{"compound": "Al₂Ga₃Sb₃Se₃", "space_group": "Pmm2, No. 25", "method": "r²SCAN", "average distance between Ga and its 4 nearest neighbours [angstrom]": 2.559}
{"compound": "AlGa₃P₂Sb₂", "space_group": "Pm, No. 6", "method": "r²SCAN", "average distance between Ga and its 4 nearest neighbours [angstrom]": 2.523, "average distance between Al and its 4 nearest neighbours [angstrom]": 2.488}
{"compound": "Al₄GaSb₃Se₃", "space_group": "Pmm2, No. 25", "method": "r²SCAN", "average distance between Ga and its 4 nearest neighbours [angstrom]": 2.629}
{"compound": "Al₃GaTeSeS₂", "space_group": "Cm, No. 8", "method": "r2SCAN+D3(BJ)", "average distance between Ga and its 4 nearest neighbours [angstrom]": 2.534, "average distance between Al and its 4 nearest neighbours [angstrom]": 2.430}